Calculated properties

HSE06+D3(BJ) run on TaNbSe (space group P4mm) finished: density of states within about 0.2 eV of the Fermi level = 0.414 states/eV per atom
r2SCAN run on Nb₂Co₃Cu (space group R-3m), +2% isotropic strain within the (10-10) plane finished: volume = 13.0 Å³/atom